With r2SCAN meta-GGA, we obtain for orthorhombic MgTi (space group Cmme, No. 67) an elastic constant (C44) of 58.0 GPa, an elastic constant (C55) of 62.5 GPa and an elastic constant (C66) of 88.2 GPa. With r2SCAN+rVV10, we obtain for triclinic K4PdAs2S8 (space group P-1, No. 2) an elastic constant (C24) of -0.7 GPa, an elastic constant (C25) of 1.4 GPa, an elastic constant (C26) of -0.6 GPa, an elastic constant (C34) of -6.0 GPa, an elastic constant (C35) of 3.2 GPa and an elastic constant (C36) of 1.8 GPa. Calculations on tetragonal Sc4TiZn5 (space group P4/mmm, No. 123) with r2SCAN meta-GGA yield an elastic constant (C11) of 120 GPa, an elastic constant (C12) of 72.6 GPa, an elastic constant (C13) of 69.2 GPa, an elastic constant (C33) of 125 GPa, an elastic constant (C44) of 78.8 GPa and an elastic constant (C66) of 83.0 GPa. With r2SCAN meta-GGA, we obtain for cubic Dy4CoCd (space group F-43m, No. 216) an elastic constant (C11) of 94.3 GPa, an elastic constant (C12) of 44.6 GPa and an elastic constant (C44) of 28.4 GPa.